Calculated properties

At the TASK level, an ordinary bond between two Si atoms near the boundary between SiO2 and Si0.5Ge0.5(001) epitaxially strained to Si (1.4 Å into the Si0.5Ge0.5 from interface 1, at a site bonded to 1 Ge + 1 O + 2 Si) (remark: one site in one model; shallow levels aren't counted) shows a stable charge across the gap of Si0.5Ge0.5 of 0.00 e.